Task: estimate the r2SCAN+U result for ponomarevite (K<sub>4</sub>Cu<sub>4</sub>OCl<sub>10</sub>).
Answer: mean K Bader volume 21.7 Å³, mean Cu Bader volume 11.6 Å³, mean O Bader volume 10.7 Å³ and mean Cl Bader volume 32.7 Å³

Q: What does r2SCAN give for Co<sub>2</sub>ZnC (space group R-3m)?
A: The mean Co Bader volume is 9.8 Å³, the mean Zn Bader volume is 13.4 Å³ and the mean C Bader volume is 7.6 Å³.

Q: What does r2SCAN give for CuAu<sub>2</sub>ZnGa (space group P2<sub>1</sub>/m)?
A: The mean Cu Bader volume is 12.1 Å³, the mean Au Bader volume is 19.6 Å³, the mean Zn Bader volume is 11.6 Å³ and the mean Ga Bader volume is 13.3 Å³.

Task: estimate the r2SCAN result for Ag<sub>2</sub>HgGeS<sub>4</sub> (space group I-42m).
Answer: mean Ag Bader volume 22.1 Å³, mean Hg Bader volume 25.0 Å³, mean Ge Bader volume 13.3 Å³ and mean S Bader volume 25.7 Å³

Task: estimate the r2SCAN result for Nb<sub>12</sub>NiAl<sub>3</sub> (space group Pmmm).
Answer: mean Nb Bader volume 17.6 Å³, mean Ni Bader volume 16.6 Å³ and mean Al Bader volume 15.4 Å³

Task: estimate the r2SCAN result for Co<sub>5</sub>RhPt<sub>2</sub> (space group I4mm).
Answer: mean Co Bader volume 10.3 Å³, mean Rh Bader volume 14.7 Å³ and mean Pt Bader volume 17.4 Å³

Q: What does r2SCAN give for MgIn<sub>8</sub> (space group I4/mmm)?
A: The mean Mg Bader volume is 9.1 Å³ and the mean In Bader volume is 27.4 Å³.

Q: What does r2SCAN+rVV10 give for Y<sub>6</sub>Ge<sub>2</sub>SbTe<sub>3</sub> (space group C2/m)?
A: The mean Y Bader volume is 16.7 Å³, the mean Ge Bader volume is 36.3 Å³, the mean Sb Bader volume is 40.5 Å³ and the mean Te Bader volume is 41.2 Å³.

Task: estimate the r2SCAN result for Fr<sub>2</sub>AgF<sub>8</sub> (space group I4/mmm).
Answer: mean Fr Bader volume 40.9 Å³, mean Ag Bader volume 10.7 Å³ and mean F Bader volume 15.0 Å³

Task: estimate the r2SCAN result for TiNbRhAu (space group P4mm).
Answer: mean Ti Bader volume 10.3 Å³, mean Nb Bader volume 14.3 Å³, mean Rh Bader volume 18.7 Å³ and mean Au Bader volume 21.2 Å³

Task: estimate the r2SCAN result for Gd(CN<sub>2</sub>)Cl (space group P2<sub>1</sub>/m).
Answer: mean Gd Bader volume 15.2 Å³, mean C Bader volume 5.3 Å³, mean N Bader volume 14.4 Å³ and mean Cl Bader volume 23.7 Å³

Task: estimate the r2SCAN+rVV10 result for K<sub>2</sub>AgBaBr<sub>5</sub> (space group Cmc2<sub>1</sub>).
Answer: mean K Bader volume 22.4 Å³, mean Ag Bader volume 23.9 Å³, mean Ba Bader volume 27.6 Å³ and mean Br Bader volume 40.8 Å³